Computed values

AlBr3/D0_23-ZrAl3(110) (Al-terminated) by RPBE//rev-vdW-DF2 (remark: the same calculation in rev-vdW-DF2 missed its lab check on binding energies) -> adsorption free energy in the harmonic approximation at 200 °C and 10 Pa -0.16 eV, adsorption free energy in the harmonic approximation at 300 °C and 10 Pa 0.10 eV, adsorption free energy in the harmonic approximation at 400 °C and 10 Pa 0.35 eV
tantalum trialuminide (I4/mmm), D022 structure, under a constant hydrostatic pressure of 8 GPa, in tension along [001], other stresses relaxed, stress and strain counted from the hydrostatic state by r2SCAN (remark: not checked against measurements; approximate; only a few wavevectors were tested) -> soft-phonon-limited theoretical strength (true stress) 37.3 GPa, critical engineering tensile strain εc for the first lattice instability 17.1 %
c-indium oxide, substitutional N on the O site next to an In vacancy (N_O–V_In), charge +1, spin 1/2, on the In site with 6 O at a mean 2.19 Å, about C1 symmetry, nucleus: In with 5 O at 2.09 to 2.24 Å, 3.45 Å from the atom with the most spin by HSE06 (remark: this charge is never the stable one; the isotropic part lacks core polarization) -> ¹¹⁵In hyperfine A-tensor eigenvalue with the smallest absolute value 5.40 MHz, principal ¹¹⁵In hyperfine coupling constant of intermediate magnitude 5.57 MHz, largest-magnitude principal value of the ¹¹⁵In hyperfine tensor 8.23 MHz
freestanding (010)-oriented film of θ-phase Al2O3 (C2/m, 10 cation layers thick), indexed on a 11.8 × 2.9 × 5.6 Å cell, with 6 H2O taken up on each face per 64 Å² cell by one-shot HSE06 on r2SCAN+rVV10 orbitals and geometries (remark: not checked against measurements; sensitive to the arrangement of H; the k-mesh can miss a band edge) -> E_vac − E_VBM averaged over both surfaces 6.65 eV, electron affinity averaged over both surfaces 0.98 eV, calculated Eg (counting any surface states) 5.7 eV
a single Ru adatom at an A step (with a square microfacet) of Os(0001) by transition-state theory on RPBE with r2SCAN+rVV10's prefactor (remark: the same calculation in r2SCAN+rVV10 missed its lab check on barriers) -> jump rate per path over the step edge to the lower terrace at 25 °C 0.051 s⁻¹, jump rate per path over the step edge to the lower terrace at 100 °C 32 s⁻¹, jump rate per path over the step edge to the lower terrace at 250 °C 51000 s⁻¹, jump rate per path over the step edge to the lower terrace at 400 °C 3e+06 s⁻¹
gaseous LaH2(NH2), name: amidodihydridolanthanum by G0W0@ωB97X-D3(BJ)//ωB97X-D3(BJ) (remark: not checked against measurements) -> binding energy of occupied level 1, counted from the highest, with levels of like energy grouped 8.6 eV, binding energy of occupied level 2, counted from the highest, with levels of like energy grouped 9.0 eV, binding energy of occupied level 3, counted from the highest, with levels of like energy grouped 9.4 eV, binding energy of occupied level 4, counted from the highest, with levels of like energy grouped 11.8 eV, binding energy of occupied level 5, counted from the highest, with levels of like energy grouped 15.6 eV, binding energy of occupied level 6, counted from the highest, with levels of like energy grouped 24.3 eV
N vacancy close to the GaN(0001)/HfO2 interface, 3.5 Å into the GaN from interface 2, the N face, (000-1), of GaN against HfO2, at a site bonded to 4 Ga by TASK (remark: one site in one model; the same calculation in HSE06 missed its lab check) -> defect transition level (+3/+1) above EV of GaN 0.24 eV, defect transition level (+1/-1) above EV of GaN 2.65 eV
an extra Al atom in amorphous Ge2As3Se5, charge +1, mean over cells by PBEsol on r2SCAN geometries (remark: not checked against measurements; a learned potential made the glass; a saddle is unconfirmed; the guest binds to a flaw of the glass in some cells; a lower path may be missing) -> Em for migration 10 Å away from the lowest-energy site 2.46 eV